InGaMgO₄ in R3m, #160, +0.5% [0001] uniaxial strain by PET-MAD-S 1.6 (machine-learned potential) => volume 12 A^3/atom
wurtzite AlN in P6₃mc, #186, biaxially strained by -4.5% in the (11-20) plane, cell otherwise fixed by rSCAN => calculated E_g^dir 5.647 eV; vs measured: unstrained AlN (2H, P63mc): band gap = 6.2 eV (300 K)